LAK with a full core hole on r2SCAN geometries predicts that an O atom (of a hydroxyl; neighbours Zn at 1.91 Å (which has 4 O), Ga at 2.13 Å (5 O), In at 2.31 Å (6 O); H at 0.979 Å; 0.98 Å from the defect) at interstitial H (charge +1; as a hydroxyl; nearest metals Zn at 2.2 Å, In at 2.5 Å, In at 2.6 Å, Ga at 2.6 Å and In at 2.7 Å) in glassy InGaZnO₄ (1 eV smearing, energy calibration from the experimental ZnO peak position) (remark: not checked against measurements; a learned potential made the glass) has an absorption cross-section at the only O K-edge peak of 1.56 Mb.

r2SCAN with a full core hole predicts that an O atom (neighbours Zn at 1.92 Å (which has 4 O), Zn at 1.97 Å (6 O), In at 2.12 Å (5 O), Ga at 2.17 Å (6 O); 2.95 Å from the defect) at an O vacancy (charge 0; the missing O was bonded to 1 In, 1 Ga and 2 Zn; nearest metals Zn at 1.8 Å, Ga at 2.1 Å, In at 2.5 Å, Zn at 2.6 Å and Zn at 2.9 Å) in amorphous In-Ga-Zn oxide (In:Ga:Zn = 1:1:2) (1 eV broadening, energy scale calibrated to ZnO's measured peak) (remark: not checked against measurements; a learned potential made the glass) has a cross section at the 1st of 3 maxima in the O K-edge NEXAFS spectrum of 1.15 Mb, an O K-edge absorption cross section at the 2nd of 3 peaks of 0.78 Mb and a σ_peak (O K-edge XAS, peak 3 of 3) of 0.46 Mb.